{"compound": "half-Heusler TmPtSb", "method": "PBEsol", "ΔHf [eV atom⁻¹]": -1.03}
{"compound": "TaVSi4", "space_group": "P4/nmm", "system": "2 + 2 superlattice", "method": "MACE-MPA-0 (machine-learned potential)", "ΔHf [eV atom⁻¹]": -0.41}
{"compound": "SbP5", "space_group": "Cm, No. 8", "method": "PBEsol", "atomic volume [Å^3/atom]": 18.9}
{"compound": "CdHgAs2P2", "space_group": "C2", "system": "1 + 1 superlattice", "method": "r2SCAN", "atomic volume [Å^3/atom]": 24.0}
{"compound": "VSi2", "space_group": "I4/mmm", "experiment": "VSi2 (P6222): formation enthalpy -30 kcal/mol (298 K)", "method": "BLYP", "remark": "doubtful: it includes the strain energy of another functional's geometry", "ΔHf [eV atom⁻¹]": -0.01}
{"compound": "Sc4Au2TlCd", "space_group": "P4/mmm", "system": "2 + 2 superlattice", "method": "SevenNet-l3i5 (machine-learned potential)", "atomic volume [Å^3/atom]": 21.7}
{"compound": "SrPt2GeSi", "space_group": "P4/nmm", "method": "PET-MAD-S 1.6 (machine-learned potential)", "elastic constant C44 [GPa]": 45.35, "Hill-averaged Poisson ratio": 0.353, "polycrystalline P-wave velocity [km/s]": 3.882, "S-wave velocity of the polycrystalline material [km/s]": 1.850, "elastic-constant Debye temperature TD [K]": 231.9}
{"compound": "chalcopyrite MgGeAs2", "method": "HSE06", "atomic volume [Å^3/atom]": 24.6}
{"compound": "LuTi2Ir2", "space_group": "I4/mmm, No. 139", "method": "PBEsol", "a-axis lattice constant [Å]": 4.164, "c lattice constant [Å]": 10.65, "volumetric mass density [g/cm³]": 11.78, "⟨dNN⟩ [Å]": 2.648, "average distance from Lu to its 16 nearest neighbors [Å]": 3.291}
{"compound": "TiNbC", "space_group": "P3m1, No. 156", "system": "m/n superlattice, m = 1, n = 1", "method": "r2SCAN", "density of states within about 0.4 eV of the Fermi energy [states/eV per atom]": 0.745}
{"compound": "HfZrNi2Si2Ge2", "space_group": "Pm", "system": "2 + 2 superlattice", "method": "r2SCAN+rVV10", "ΔHf [eV atom⁻¹]": -0.62}
{"compound": "Ni2CuAl3", "space_group": "Cmmm, No. 65", "method": "PBEsol", "atomic volume [Å^3/atom]": 12.1}